Computed values

ScOs2 in P63/mmc, (10-10) surface, 4.5 Å film by GGA-PBEsol => workfunction 3.9 eV
hcp aluminium(10$\bar{1}$0), film 12.3 angstroms in thickness by GGA-PBEsol => workfunction 4.1 eV [measured: Al (fcc, Fm-3m): work function = 4.08 eV]
orthorhombic platinum monosilicide(0 1 0) in Pnma, orthorhombic, film 5.4 angstroms in thickness by r²SCAN => workfunction 4.9 eV [measured: PtSi (Pnma): work function = 4.97 eV]
SnSSe, Cl$_{S}$ in a sheet, with 14.3% chlorine by GGA-PBEsol (remark: doubtful: the k-mesh, or the interpolation on it, may be too coarse) => workfunction 5.5 eV
orthorhombic MnCoB$_4$(1 1 0) in Pmm2, orthorhombic, film 4.7 angstroms in thickness by DFT-LDA => workfunction 5.3 eV
hexagonal CaCdPb(10$\bar{1}$0) in P$\bar{6}$2m, hexagonal, film 6.7 angstroms in thickness by GGA-PBE => workfunction 2.7 eV
Bi$_2$Sb$_2$S$_3$Te$_3$, P$_{S}$ (next to 3 Sb) in a sheet, 1/6 substitution by PBE+D4 (remark: doubtful) => workfunction 5.3 eV
PdCo2 in P63/mmc, (10-10) surface, 3.6 Å film by GGA-PBE => workfunction 4.5 eV